Simulation summary

Q: What does ωB97M-V/C-PCM//B3LYP-D4 give for the reaction in which H2O2 in water oxidizes the indium–phosphorus bond of the InP model cluster In(OH)2(H2O)-PH2 (3 further explicit waters, etchant at 1 mol/L, multistep oxidation) (remark: this method missed its lab check; probably too high, as this functional overestimates saddles with a long O-O bond; includes the metal's uptake of water; the metal may hold too few waters)?
A: The Gibbs energy of the first transition state relative to the separated reactants (P-O forms, O-O breaks and 2 H transfers, 25 °C) is 104.9 kJ/mol.

Task: estimate the LC-ωPBE-D3(BJ)/SMD//B3LYP-D4 result for the aqueous cleavage of the Si-N bond of Si(NHSiH3)2(NH2)-NH2 (a cluster model of silicon nitride) by acid hydrolysis with H3O⁺ (3 further explicit waters, etchant at 1 mol/L, associative path) (remark: this method missed its lab check; the vibrations don't confirm a saddle).
Answer: Gibbs energy of the first transition state relative to the separated reactants (Si-O forms, 25 °C) 5.2 kJ/mol

Task: estimate the r2SCAN-D4/SMD//B3LYP-D4 result for the aqueous cleavage of the Si-H bond of Si(SiH3)(PH2)(OH)-H (a cluster model of silicon with phosphorus) by HF (3 further explicit waters, etchant at 1 mol/L, associative path) (remark: this method missed its lab check; in ωB97M-V/SMD it lies below a neighboring minimum, so is no barrier from that side).
Answer: Gibbs energy of the first transition state relative to the separated reactants (Si-F forms and 2 H transfers, 25 °C) 46.5 kJ/mol

Q: What does PBE0-D3(BJ)/SMD//B3LYP-D4 give for Ge cluster model GeH(GeH3)F-GeH3 undergoing Ge-Ge oxidation by HO2⁻ in water (3 further explicit waters, etchant at 1 mol/L, multistep oxidation) (remark: this method missed its lab check; no saddle was found, so a constrained structure stands in for it; in ωB97M-V/SMD it lies below a neighboring minimum, so is no barrier from that side)?
A: The Gibbs energy of the first transition state relative to the separated reactants (Ge-O forms, 25 °C) is 18.9 kJ/mol.

Q: What does LC-ωPBE-D3(BJ)/SMD//B3LYP-D4 give for the aqueous cleavage of the Si-O bond of SiH-O at a corner of the cage Si4O6, whose other corners bear H (a cluster model of hydrogen silsesquioxane) by OH⁻ (3 further explicit waters, etchant at 1 mol/L, associative path) (remark: this method missed its lab check; no saddle was found, so a constrained structure stands in for it)?
A: The Gibbs energy of the first transition state relative to the separated reactants (Si-O forms, 25 °C) is 47.1 kJ/mol.

Task: estimate the ωB97M-V/SMD//B3LYP-D4 result for Si-Si scission by H2O(l) (Si model cluster: SiH(SiH3)(OH)-SiH3) (3 further explicit waters, in pure water, associative path) (remark: this method missed its lab check; in ωB97M-V/SMD it lies below a neighboring minimum, so is no barrier from that side).
Answer: Gibbs energy of the first transition state relative to the separated reactants (Si-O forms and 2 H transfers, 25 °C) 89.6 kJ/mol

Task: estimate the LC-ωPBE-D3(BJ)/SMD//B3LYP-D4 result for the aqueous-phase scission of the Si-C linkage by HF in the SiF3-CH3 cluster representing a low-κ SiCOH dielectric (1 further explicit water, etchant at 1 mol/L, associative path) (remark: this method missed its lab check; in ωB97M-V/SMD it lies below a neighboring minimum, so is no barrier from that side).
Answer: Gibbs energy of the first transition state relative to the separated reactants (Si-F forms and H transfer, 25 °C) 50.6 kJ/mol

Q: What does ωB97M-V/SMD//B3LYP-D4 give for OH⁻-mediated Si–Sn bond scission in the SiGeSn model cluster SiF3-SnH3 in water (3 further explicit waters, etchant at 1 mol/L, associative path) (remark: this method missed its lab check; no saddle was found, so a constrained structure stands in for it; in ωB97M-V/SMD it lies below a neighboring minimum, so is no barrier from that side)?
A: The Gibbs energy of the first transition state relative to the separated reactants (Si-O forms and H transfer, 25 °C) is 33.4 kJ/mol.